When SiH2 on Ru(10-15) is calculated with r2SCAN+rVV10//rev-vdW-DF2 (remark: the same calculation in rev-vdW-DF2 missed its lab check; some starts fell apart, so it may be short-lived), the E_f (vs. SiH4(g), H2(g)) is -2.44 eV.

We ran RPBE//rev-vdW-DF2 on adsorbed CH2CH2OH on Mo(110) with preadsorbed CH2CHCH2 at 2.7 per nm² (1.12 nm² cell) (remark: the same calculation in rev-vdW-DF2 missed its lab check on clean surfaces) and found that its formation energy referenced to gas-phase CH4, H2O and H2 is 2.79 eV and its adsorption energy difference from the bare surface (positive if weaker) is 0.60 eV.

When the nitrogen-on-oxygen substitutional defect in InGaZnO4 (amorphous, 3 K/ps cooling) (at an O site originally bonded to In at 2.06 Å, In at 2.09 Å, In at 2.10 Å, Fermi level at the conduction band minimum, against ½N2 and ½O2) is calculated with DD-PBE0 (remark: a learned potential made the glass; not checked against measurements, and a related check on crystals missed; one site in one model), the formation energy of the defect in the +1 charge state is 6.29 eV and the formation energy of the defect in the -1 charge state is 3.89 eV.

When SiH2Cl_ad on the Si-terminated (112) facet of tetragonal MoSi2 in the presence of 16.9 preadsorbed silicon atoms per nm² (1.24 nm² cell) is calculated with rev-vdW-DF2 (remark: this method missed its lab check on clean surfaces; the surface itself rearranges; the layer rearranges into a lower form than its reference; the layer has a lower arrangement that the search missed), the formation energy referenced to gas-phase SiH4, HCl and H2 is -1.72 eV.